formula  symmetry  experiment  functional  mass density [g/cm3]  energy above the lowest-energy combination of other phases [meV/atom]  cohesion energy [eV atom⁻¹]
tungsten trioxide  No. 46  WO3 (P21/c): density = 7.16 g/cm³ (crystalline, approximate), cohesive energy = 2439.8 kJ/mol (standard enthalpy of atomisation at 298 K)  r2SCAN  7.07  11  6.43